Task: estimate the r2SCAN meta-GGA result for monoclinic calcium hafnium tin oxide Ca2HfSnO6 in C2/m.
Answer: formation energy -3.1 eV per atom

Q: What does MACE-MPA-0 (machine-learned potential) give for tetragonal silver cadmium lead oxide Ag2CdPbO4 in I-42m?
A: The formation energy is -0.7 eV per atom.

Q: What does DFT (PBEsol) give for trigonal Ga3As2Sb in P31m?
A: The formation energy is -0.2 eV per atom.

Task: estimate the HSE06 hybrid DFT result for Ga2Se2S in Cm.
Answer: formation energy -0.7 eV per atom

Q: What does MACE-MPA-0 (machine-learned potential) give for triclinic Hf4Pt4ZnHg3 intermetallic in P-1 (remark: doubtful: it relaxed to a cell whose proportions differ from the given one's by over 8%)?
A: The formation energy is -0.7 eV per atom.

Task: estimate the PBEsol+SOC result for tetragonal hafnium thorium iodide HfThI8 in I-4m2 (remark: doubtful: it includes the strain energy of another functional's geometry).
Answer: formation energy -1.2 eV per atom

Q: What does r2SCAN meta-GGA give for Mg2GeO4 in I-42m?
A: The formation energy is -2.4 eV per atom.

Q: What does optB88-vdW give for monoclinic lutetium scandium hafnium germanide LuScHf2Ge8 in Cm?
A: The formation energy is -0.5 eV per atom.

Q: What does HSE06 hybrid DFT give for orthorhombic RuCu3Al4 intermetallic in Cmmm?
A: The formation energy is -0.4 eV per atom.

Task: estimate the RPA@r²SCAN result for rhombohedral SrSiF6 (strontium fluorosilicate) in R-3.
Answer: formation energy -3.7 eV per atom

Task: estimate the r2SCAN meta-GGA result for trigonal Sn2GeSi5 in P3m1.
Answer: formation energy 0.1 eV per atom

Q: What does mBEEF give for LuCuO2 in P63/mmc?
A: The formation energy is -2.6 eV per atom.